Computed values

γ-titanium monoaluminide
functional: HSEsol
D(E) averaged from about 0.4 eV below to about 0.4 eV above EF: 0.587 states/eV per atom

Hf3IrAl3Si2 (P31m), antimony-for-silicon substitution, 1/6 substitution
functional: r²SCAN
D(E) averaged from about 0.4 eV below to about 0.4 eV above EF: 0.578 states/eV per atom

ordered Ta0.5Nb0.5Ru3 (I4/mmm), neutral vacant niobium site, 32 atoms/cell
functional: r²SCAN
average outward displacement of the defect's nearest neighbors: -0.104 Å
largest displacement of a host atom: 0.166 Å

Ba3Sn2 (P43212)
functional: HSE
calculated bandgap energy: 0.82 eV

C16N8H48Br3Cl (P1)
functional: HSE
calculated bandgap energy: 6.22 eV

Sr2P (Fd-3m)
functional: MACE-MPA-0 (machine-learned potential)
lowest optical phonon frequency at Γ (imaginary shown as negative): 55.34 cm-1

RhCoP (P4/nmm), (100) facet, film 3.5 angstroms in thickness
functional: r2SCAN+rVV10
D(E) averaged from about 0.2 eV below to about 0.2 eV above EF: 0.526 states/eV per atom
spin polarization around the Fermi energy: -23.04 %
maximum local spin moment: 1.161 μ_B

Ti4GeSb7 (Pm), neutral vacant titanium site (site 3 of 4), 24 atoms/cell
functional: HSE
D(E) averaged from about 0.4 eV below to about 0.4 eV above EF: 0.381 states/eV per atom

Co3Pd (P4/mmm), neutral cobalt-on-palladium antisite defect, 32 atoms/cell
functional: r²SCAN
average outward displacement of the defect's nearest neighbors: -0.044 Å
largest displacement of a host atom: 0.046 Å

ScPdCuSn (F-43m), neutral palladium-on-copper antisite defect, vs. pure elements, 32 atoms/cell
functional: r2SCAN+D3(BJ)
ΔEf: -0.96 eV

ZrNb2WN4 (P3m1), (11-20) facet, film 7.4 angstroms in thickness
functional: optPBE-vdW
WF: 4.11 eV

Ti5Si (Cmmm)
functional: BEEF-vdW
D(E) averaged from about 0.2 eV below to about 0.2 eV above EF: 1.215 states/eV per atom

Ta2WMo (P4mm), (110) surface, 9.0 Å film
functional: v2-sregTM
D(E) averaged from about 0.2 eV below to about 0.2 eV above EF: 0.909 states/eV per atom

EuZn11 (I41/amd), Li substituting for Zn (site 1 of 3), 1 in 22
functional: GGA-PBEsol
substitution energy: -0.43 eV

Sr3ZnIn (Cmcm), (010) facet, film 10.8 angstroms in thickness
functional: PET-MAD-S 1.6 (machine-learned potential)
surface energy per unit area: 0.34 J/m^2

RbCl2F (P4/mmm), (110) facet, film 16.8 angstroms in thickness
functional: vdW-DF3-opt1
remark: doubtful: it includes the strain energy of another functional's geometry
surface energy per unit area: 0.19 J/m^2

Ti6Sn2O (Fm-3m), neutral vacant oxygen site, 36 atoms/cell
functional: SG4
D(E) averaged from about 0.4 eV below to about 0.4 eV above EF: 1.179 states/eV per atom

Mg2YNi (Cmcm)
functional: SevenNet-l3i5 (machine-learned potential)
E_f: -0.25 eV/atom

Au2Al (Cmc21), (010) facet, film 17.7 angstroms in thickness
functional: BEEF-vdW
remark: doubtful: it includes the strain energy of another functional's geometry
surface energy per unit area: 1.04 J/m^2

Mg3N2 (trimagnesium dinitride) (P63/mmc), (10-10) facet, film 9.0 angstroms in thickness
functional: r²SCAN
VBM depth below vacuum: 3.39 eV

Pd8Cu (I4/mmm), (110) facet, film 5.8 angstroms in thickness
functional: EAM (force field)
surface energy per unit area: 1.66 J/m^2

In6Al2P5As3 (P1), tin-for-phosphorus substitution (site 3 of 5), 1/10 substitution
functional: r²SCAN
remark: doubtful
total magnetization of the cell: 0.333 μ_B
maximum local spin moment: 0.053 μ_B

CoAg (P-3m1)
functional: GGA-PBEsol
D(E) averaged from about 0.4 eV below to about 0.4 eV above EF: 0.915 states/eV per atom
spin polarization around the Fermi energy: -66.02 %
Hill shear modulus: 56.20 GPa
E_Hill: 150.5 GPa
elastic stiffness coefficient c11: 255.2 GPa
elastic stiffness coefficient c12: 136.1 GPa

Ga2S3 (digallium trisulfide) (I41md)
functional: HSE
calculated bandgap energy: 3.76 eV
experimental value: Ga2S3 (α, monoclinic, Cc): optical gap = 3.44 eV